orthorhombic SnPd4As (Pnma, orthorhombic); r²SCAN; E_form: -0.46 eV/atom